{"compound": "amorphous In-Ga-Zn oxide (In:Ga:Zn = 4:1:1)", "system": "O atom (bonded to 3 In and 1 Ga at 1.92 to 2.35 Å), defect-free, quenched sample 3", "method": "LAK on r2SCAN geometries", "remark": "such values missed their lab check; a learned potential made the glass", "quadrupole coupling C_Q of ¹⁷O [MHz]": -2.67}
{"compound": "the reaction Ru(Me-amd)* + H* → Ru* + HMe-amd* on Ru(10-15)", "system": "HMe-amd: N,N'-dimethylacetamidine, Me-amd: N,N'-dimethylacetamidinate", "method": "harmonic transition-state theory on optB88-vdW//rev-vdW-DF2", "remark": "the same calculation in rev-vdW-DF2 missed its lab check on barriers; the saddle is only one stage's, and another may be higher; DFT didn't follow the whole path", "log10 of the forward rate constant in s⁻¹ (200 °C, per site at unit coverages)": -5.6, "log10 of the forward rate constant in s⁻¹ (300 °C, per site at unit coverages)": -2.6, "log10 of the forward rate constant in s⁻¹ (400 °C, per site at unit coverages)": -0.4, "log10 of the backward rate constant in s⁻¹ (300 °C, per site at unit coverages)": 2.2}
{"compound": "CH2CHCCH adsorbate on the mixed molybdenum/nitrogen termination of beta-Mo2N(001)", "method": "detailed balance with unit sticking on optB88-vdW//rev-vdW-DF2", "remark": "the same calculation in rev-vdW-DF2 missed its lab check on binding energies; the program warned about an electronic state", "log10 of the desorption rate constant in s⁻¹ (200 °C)": -18.0, "log10 of the desorption rate constant in s⁻¹ (300 °C)": -11.6, "log10 of the desorption rate constant in s⁻¹ (400 °C)": -7.0}
{"compound": "low-density amorphous InGaZnO4 (5.53 g/cm³)", "system": "In atom (neighbours O at 2.09, 2.16, 2.16, 2.18, 2.18 and 2.52 Å; nearest metal Ga at 3.06 Å), defect-free, quenched sample 6", "method": "LAK ΔSCF on r2SCAN geometries", "remark": "not checked against measurements; a learned potential made the glass", "core-level In 3d binding-energy shift (relative to its element's mean in the defect-free film) [eV]": -0.04}
{"compound": "the reaction cyclo[C(CF3)CHC(CF3)OSiO]* → SiOC(CF3)(CHC(CF3)(O))* on Rh(211)", "method": "RPBE//rev-vdW-DF2", "remark": "not checked against measurements", "reaction energy (each species adsorbed separately) [eV]": 0.12}
{"compound": "CH3C(CH2)NH2* → CH3C(CH2)NH* + H* on Ni/Si-terminated NiSi(111)", "method": "r2SCAN+rVV10//rev-vdW-DF2", "remark": "not checked against measurements", "reaction energy (each species adsorbed separately) [eV]": -0.40}
{"compound": "Ta", "space_group": "Im-3m", "system": "in tension along [221], other stresses relaxed", "method": "PBEsol", "remark": "not checked against measurements; in r2SCAN an instability sets in before the peak", "engineering tensile strain at the peak stress [%]": 30}
{"compound": "monoclinic ZrO2", "system": "H_i, charge +1, C1 symmetry, local vibrational mode: the highest of 2, mainly a stretch of O-H", "method": "r2SCAN", "share of the mode's kinetic energy (on the defect's H)": 0.94, "share of the mode's kinetic energy (on an O 0.98 Å from the defect's H)": 0.06}
{"compound": "T-phase (P42/nmc) HfO2 (001) film with 6 layers of metal ions and vacuum on both sides", "system": "indexed on a 3.6 × 3.6 × 5.2 Å cell, with 2 HF taken up on each face per 25 Å² cell", "method": "LDA on r2SCAN+rVV10 geometries", "remark": "not checked against measurements; it may have no barrier to the lower form; sensitive to the arrangement of H; only metastable", "magnitude of the difference between its faces' vacuum levels [eV]": 0.01}
{"compound": "near-interfacial V_O in an amorphous ZrO2/Al2O3 bilayer, both layers amorphous", "system": "1.7 Å into the amorphous ZrO2 from interface 2, at a site bonded to 1 Al + 2 Zr", "method": "TASK", "remark": "one site in one model; a nearby site is lower; a lower state of another sort isn't counted; includes a wider rearrangement of the stack; the carrier is trapped on other atoms nearby; not converged with the cell's size; a lower structure may be missing; the same calculation in HSE06 missed its lab check", "transition level above valence band of amorphous ZrO2 (+2/+1) [eV]": 3.64}
{"compound": "first transition state in the aqueous cleavage of the Si-N bond of Si(OSiH3)2(NH2)-NHSiH3 (a cluster model of silicon oxynitride) by water", "system": "3 further explicit waters, in pure water, associative path; at this point: Si-O forms and 3 H transfers", "method": "B3LYP-D4/C-PCM", "Si-N distance (bond to the leaving group) [Å]": 1.739, "magnitude of the imaginary frequency [cm-1]": 677, "Si-O distance (forming bond) [Å]": 1.842, "angle between the forming bond and the bond to the leaving group [degrees]": 91}
{"compound": "amorphous MoO3 with 4.1 OH/nm² (model of the native oxide on Mo)", "system": "reaction O-H* + MoO2(acac)2 → O-MoO2(acac)* + Hacac (MoO2(acac)2 = bis(acetylacetonato)dioxomolybdenum), 1.46 nm² cell, gas at 10 Pa", "method": "transition-state theory on optB88-vdW//r2SCAN+rVV10", "remark": "r2SCAN+rVV10 missed its lab check on sticking probabilities; a structure isn't fully relaxed; from a constrained structure, not a true saddle; one patch of a glass that a learned potential made; with estimated vibrations", "log10 of the net rate per site in s⁻¹, ignoring competing reactions (150 °C)": -10.6, "log10 of the net rate per site in s⁻¹, ignoring competing reactions (250 °C)": -6.5, "log10 of the net rate per site in s⁻¹, ignoring competing reactions (350 °C)": -4.0, "log10 of the net rate per site in s⁻¹, ignoring competing reactions (450 °C)": -3.8}
{"compound": "gas-phase dissociative ionization e⁻ + ZnMe(nBu) → Zn(nBu)⁺ + CH3 + 2 e⁻", "method": "ωB97M-V//ωB97X-D3(BJ)", "remark": "not checked against measurements", "thermochemical threshold energy at 0 K [eV]": 9.89}
{"compound": "non-crystalline In-Ga oxide of metal composition In:Ga = 1:5", "system": "O atom (bonded to 1 In and 2 Ga; 3.10 Å from the defect) at an O vacancy holding one H (charge +1; as H on metal; the missing O was bonded to 3 Ga; nearest metals Ga at 1.8 Å, Ga at 2.2 Å, Ga at 2.3 Å, Ga at 2.8 Å and Ga at 3.4 Å)", "method": "r2SCAN", "remark": "not checked against measurements; a learned potential made the glass; without the cell's charged background, about 0.2 eV higher per unit of positive charge; with the core hole its sign may differ", "initial-state O 1s binding-energy shift (relative to its element's mean in the defect-free film) [eV]": 0.57, "initial-state O 1s binding-energy shift (relative to the same atom without the defect) [eV]": 0.00}
{"compound": "Ca-Hf co-doped wurtzite AlN with 8.33% Ca and 8.33% Hf on the cation sites", "system": "stress-free, one quasi-random Al40Ca4Hf4N48 cell", "method": "HSE06 on r2SCAN+rVV10 geometries", "remark": "this method missed its lab check", "calculated band gap (counting any defect levels) [eV]": 3.71}
{"compound": "Al vacancy on Al-terminated L12 Al3Sc(210)", "system": "ideal cut, lowest-energy termination", "method": "RPBE", "remark": "the same calculation in r2SCAN missed its lab check on pure metals' adatoms; its lowest form is 2 × Al vacancy plus Al adatom; a lower path may exist; a lower form of the defect may exist; uses lower magnetic states in which it wasn't relaxed; this ideal face wouldn't be stable in equilibrium", "migration barrier (across [001]) [eV]": 1.34, "saddle-point energy relative to the unreconstructed defect (across [001]) [eV]": 1.34}
{"compound": "bare W(110) versus amorphous Si3N4 with 4.3 NH2 and 4.3 NH per nm²", "system": "initial uptake of Mo(CO)6 after the inhibitor acetylacetone (enol) (100 Pa; a full layer wherever it stays), precursor at 10 Pa", "method": "transition-state theory on r2SCAN+rVV10 (no better than guessing on published processes)", "remark": "this method missed its lab check on sticking probabilities; first steps on ideal surfaces, not a film's selectivity; one patch of a glass that a learned potential made; the slab has a lower form; this approach missed its lab check on selectivity; uptake on W(110) is rough", "log10 of the uptake rate on W(110) over that on Si3N4 (150 °C)": -10.2, "log10 of the uptake rate on W(110) over that on Si3N4 (250 °C)": -8.9}
{"compound": "orthorhombic Ta3N5", "system": "Fe_Ta, on the 4c site with 6 N neighbours at a mean 2.08 Å, with chemical potentials relative to the elements of 0 eV for Fe and -1.68 eV for Ta", "method": "r2SCAN with HSE06 band edges", "remark": "not checked against measurements", "formation energy with Fermi level at valence band top (charge -3) [eV]": 8.24, "formation energy with Fermi level in mid gap [eV]": 3.92}
{"compound": "B1/fcc heterointerface with TaC(001) ∥ Cu(111)", "system": "listed from the bottom up, matched at 5:9 surface cells, strained by up to 1%, each crystal's close-packed rows turned from the last one's by 16°", "method": "r2SCAN", "remark": "an idealized interface", "net Bader charge per area of the lower TaC [e/nm²]": 0.4, "net Bader charge per area of the upper Cu [e/nm²]": -0.4}
{"compound": "gaseous Ba(thd)2", "system": "thd: 2,2,6,6-tetramethyl-3,5-heptanedionato", "method": "PBE0-D3(BJ)", "dipole moment [D]": 0.07, "HOMO energy [eV]": -6.22, "calculated HOMO-LUMO gap [eV]": 5.18, "zero-point energy [kJ/mol]": 1475.8, "standard entropy at 298 K [J/(mol K)]": 861, "harmonic wavenumber of the strongest infrared band [cm-1]": 1634}
{"compound": "clean Ge(001)-(2×1) apart from the reaction site", "system": "reaction PH2* → PH* + H* (decomposition of an adsorbed fragment; the group's H moves to a surface Ge atom that is bonded to its site, and its P atom bonds to a surface Ge atom that is bonded to its site) at neighbouring atoms of two dimers in one row (Ge-PH2 and Ge-H), 2.56 nm² cell", "method": "r2SCAN+rVV10", "H-Ge distance at the transition state (a bond that the reaction forms) [Å]": 1.63, "P-Ge distance at the transition state (a bond that the reaction forms) [Å]": 2.66, "P-H distance at the transition state (a bond that the reaction breaks) [Å]": 1.95, "lower bound on the transition state's imaginary frequency [cm-1]": 583}
{"compound": "amorphous 4:2:3 indium-gallium-zinc oxide", "system": "O atom (bonded to 1 In, 1 Ga and 1 Zn at 1.80 to 2.14 Å), defect-free, quenched sample 6", "method": "r2SCAN", "remark": "such values missed their lab check; a learned potential made the glass", "quadrupole coupling C_Q of ¹⁷O [MHz]": 4.00, "field-gradient asymmetry η": 0.75}
{"compound": "Si2 W1", "space_group": "I4/mmm", "system": "free-standing (101) slab, 0.59 nm thick,, 6 atomic layers, both faces Si-terminated and cut 0.99 Å above the next W layer, 300 K, current along [1-1-1]", "method": "PBEsol on rescaled r2SCAN geometries", "remark": "not checked against measurements", "ballistic conductance per width (Fermi level shifted by -0.2 eV) [G₀/nm]": 5.16, "ballistic conductance per width (Fermi level shifted by -0.1 eV) [G₀/nm]": 5.58, "ballistic conductance per width (Fermi level shifted by +0.1 eV) [G₀/nm]": 5.12, "ballistic conductance per width (Fermi level shifted by +0.2 eV) [G₀/nm]": 3.96}
{"compound": "amorphous Al2O3 with 7.2 OH groups/nm²", "system": "surface O atom (bonded to 3 Al; 2.8 Å below the surface's top heavy atom; O-Al 1.76 to 1.85 Å; one of 6 alike)", "method": "r2SCAN ΔSCF on r2SCAN+rVV10 geometries", "remark": "one small patch, and a learned potential made the glass; the surface is metastable, as it has a lower form", "core-level O 1s binding energy (from the vacuum level, calibrated to one measured line) [eV]": 536.76, "core-level O 1s binding-energy shift (relative to the substrate's own line) [eV]": 0.73, "initial-state part of the O 1s shift (relative to the substrate's own line) [eV]": 0.48, "final-state (screening) part of the O 1s shift (relative to the substrate's own line) [eV]": 0.25}